Simulation summary

Cu2TlInS4 in I-4, Sn substituting for Tl, 1 in 4 by MS-B86bl (remark: doubtful) => total magnetization of the cell 0.465 μ_B, largest atomic spin magnetic moment 0.079 μ_B
BaInVF6 in P3m1, neutral He interstitial, 27-atom cell by DFT-r2SCAN => total magnetization of the cell 6 μ_B, largest atomic spin magnetic moment 1.635 μ_B
Cd4Zn3Te7 in #160, Tl_Cd (site 1 of 4), sublattice concentration 1/12 by DFT-r2SCAN (remark: doubtful) => total magnetization of the cell 0.333 μ_B, largest atomic spin magnetic moment 0.059 μ_B
SiO2 in P212121, Au substituting for Si (site 2 of 2), 1 in 16 by DFT-PBEsol => total magnetization of the cell 1 μ_B, largest atomic spin magnetic moment 0.255 μ_B
galena (lead(II) sulfide), Rh_Pb, sublattice concentration 1/16 by AM05 (remark: doubtful) => total magnetization of the cell 1 μ_B, largest atomic spin magnetic moment 0.323 μ_B
HP-clinoenstatite magnesium metasilicate, Fe_Si, 8.33% Fe-doped by optPBE-vdW => total magnetization of the cell 3.999 μ_B, largest atomic spin magnetic moment 3.027 μ_B
yttrium fluoroselenide in #62, neutral H_i, 24 atoms per supercell by DFT (LDA) (remark: doubtful: the moment doesn't fit the electron count, so bands are partly filled on this k-mesh) => total magnetization of the cell 0.555 μ_B, largest atomic spin magnetic moment 0.059 μ_B
lanthanum oxyorthosilicate in #14, vanadium-for-Si substitution, sublattice concentration 1/4 by DFT-r2SCAN => total magnetization of the cell 1 μ_B, largest atomic spin magnetic moment 0.719 μ_B
orthorhombic zinc silicon nitride in #33, Co_Zn, sublattice concentration 1/8 by DFT-r2SCAN => total magnetization of the cell 3 μ_B, largest atomic spin magnetic moment 2.442 μ_B
BaBe2ZnB2O6F2 in #147, neutral V_F, 42 atoms per supercell by DFT-PBEsol => total magnetization of the cell 1 μ_B, largest atomic spin magnetic moment 0.045 μ_B
sodium manganese silicate in #7, neutral Mn_i, 32 atoms per supercell by r²SCAN+rVV10 => total magnetization of the cell 23.07 μ_B, largest atomic spin magnetic moment 4.153 μ_B
CsLiCd3O4 in Cm, neutral Cd vacancy (site 1 of 3), 27-atom cell by MVS => total magnetization of the cell 2 μ_B, largest atomic spin magnetic moment 0.691 μ_B